DFT results

1. rhombohedral CsPt2Se3 (space group R-3m): r2SCAN+rVV10 single-axis rms displacement u_rms (Cs, 0 K) 0.051 Å, single-axis rms displacement u_rms (Pt, 0 K) 0.033 Å, single-axis rms displacement u_rms (Se, 0 K) 0.041 Å
2. Zr2TiO6 (space group P42/mnm): r2SCAN single-axis rms displacement u_rms (Zr, 0 K) 0.036 Å, single-axis rms displacement u_rms (Ti, 0 K) 0.043 Å, single-axis rms displacement u_rms (O, 0 K) 0.056 Å
3. tetragonal CrSnAsO6 (space group P42nm): r2SCAN+U single-axis rms displacement u_rms (Cr, 0 K) 0.035 Å, single-axis rms displacement u_rms (Sn, 0 K) 0.029 Å, single-axis rms displacement u_rms (As, 0 K) 0.030 Å, single-axis rms displacement u_rms (O, 0 K) 0.051 Å
4. hexagonal Sr2(NO3)(OH)3 (space group P-62m): r2SCAN single-axis rms displacement u_rms (Sr, 0 K) 0.042 Å, single-axis rms displacement u_rms (N, 0 K) 0.057 Å, single-axis rms displacement u_rms (H, 0 K) 0.152 Å, single-axis rms displacement u_rms (O, 0 K) 0.074 Å
5. Cs2Ba3Cu2Sb2S10 (space group C2/m): r2SCAN+rVV10 single-axis rms displacement u_rms (Cs, 0 K) 0.046 Å, single-axis rms displacement u_rms (Ba, 0 K) 0.044 Å, single-axis rms displacement u_rms (Cu, 0 K) 0.055 Å, single-axis rms displacement u_rms (Sb, 0 K) 0.041 Å, single-axis rms displacement u_rms (S, 0 K) 0.059 Å
6. niobium tin carbide MAX phase (space group P63/mmc): r2SCAN single-axis rms displacement u_rms (Nb, 0 K) 0.033 Å, single-axis rms displacement u_rms (Sn, 0 K) 0.035 Å, single-axis rms displacement u_rms (C, 0 K) 0.054 Å
7. monoclinic Na2BaCuV2O8 (space group C2/c): r2SCAN single-axis rms displacement u_rms (Na, 0 K) 0.068 Å, single-axis rms displacement u_rms (Ba, 0 K) 0.039 Å, single-axis rms displacement u_rms (Cu, 0 K) 0.043 Å, single-axis rms displacement u_rms (V, 0 K) 0.039 Å, single-axis rms displacement u_rms (O, 0 K) 0.063 Å
8. Nd2Zr2O7 (space group Fd-3m): r2SCAN single-axis rms displacement u_rms (Nd, 0 K) 0.036 Å, single-axis rms displacement u_rms (Zr, 0 K) 0.033 Å, single-axis rms displacement u_rms (O, 0 K) 0.057 Å
9. Fe2Ge3O8 (space group C2/m): r2SCAN+U single-axis rms displacement u_rms (Fe, 0 K) 0.042 Å, single-axis rms displacement u_rms (Ge, 0 K) 0.033 Å, single-axis rms displacement u_rms (O, 0 K) 0.051 Å
10. monazite-type praseodymium(III) phosphate: r2SCAN single-axis rms displacement u_rms (Pr, 0 K) 0.032 Å, single-axis rms displacement u_rms (P, 0 K) 0.039 Å, single-axis rms displacement u_rms (O, 0 K) 0.057 Å
11. orthorhombic TiCoP (space group Pnma): r2SCAN single-axis rms displacement u_rms (Ti, 0 K) 0.038 Å, single-axis rms displacement u_rms (Co, 0 K) 0.036 Å, single-axis rms displacement u_rms (P, 0 K) 0.041 Å
12. tetragonal CdZnS2 (space group P-4m2): r2SCAN single-axis rms displacement u_rms (Cd, 0 K) 0.045 Å, single-axis rms displacement u_rms (Zn, 0 K) 0.049 Å, single-axis rms displacement u_rms (S, 0 K) 0.051 Å